{"formula": "U2Pt2In", "sg": "P4/mbm", "case": "(100) surface, 7.7 Å film", "xc": "PBEsol+D3(BJ)-ATM", "remark": "not the ground state", "work function [eV]": 3.5}
{"formula": "NbRu3", "sg": "I4/mmm", "case": "(100) slab, 3.8 Å film", "xc": "r²SCAN+SOC", "work function [eV]": 4.2}
{"formula": "LaCoGeN", "sg": "P4/nmm", "case": "(100) slab, 9.6 Å film", "xc": "r²SCAN+rVV10", "work function [eV]": 3.2}
{"formula": "PdNiCu2", "sg": "R-3m", "case": "(11-20) surface, 3.9 Å film", "xc": "DFT-r2SCAN", "work function [eV]": 4.5}
{"formula": "LaCoGe2", "case": "thin film exposing the (001) face, about 8 Å thick, with Cu for the outermost Co", "xc": "DFT-PBEsol", "work function [eV]": 3.9}
{"formula": "Pt2Te", "sg": "P63/mmc", "case": "(0001) slab, 4.3 Å film", "xc": "DFT-r2SCAN", "work function [eV]": 5.0}
{"formula": "CuBi", "case": "point defect Sb_Bi (11-fold site) in a sheet, 1 in 16", "xc": "optB88-vdW", "work function [eV]": 3.9}
{"formula": "Au2Ag", "sg": "Cmcm", "case": "(100) slab, 10.2 Å film", "xc": "DFT-PBEsol", "work function [eV]": 4.9}